glassy InGaZnO<sub>4</sub>, reaction Ga-O + HF → Ga-F + H-O of one molecule with one Ga-O bond, one representative bond, r = 1.84 Å, attacked atom Ga (neighbors O ×4), leaving atom O (neighbors Ga ×2, In ×2, angles to the bond 104°/121°/135°) / r²SCAN+rVV10 (remark: this method missed its lab check on reaction energies; a learned potential made the glass; other bonds change too; the search is unsure in glasses with a metal; the molecule falls apart with no barrier; the attacked bond doesn't fully break) / reaction energy (from the free gas and the empty glass, negative if favourable) -0.47 eV